thermal ALD of Ru on Ru(0001) from RuO4, then SiH4, doses: 10 Pa for 2 s then 100 Pa for 10 s, with 5 s purges by a mean-field microkinetic model on optB88-vdW//rev-vdW-DF2 (worse than guessing on published processes) (remark: this model missed its lab check; no growth of Ru, with solid SiO2 favoured; that may be false, as this functional puts deposition too far uphill) -> net growth per cycle (GPC) of Ru at 100 °C 0.00 atoms/nm², net growth per cycle (GPC) of Ru at 200 °C 0.00 atoms/nm², net growth per cycle (GPC) of Ru at 300 °C 0.00 atoms/nm², net growth per cycle (GPC) of Ru at 400 °C 0.00 atoms/nm²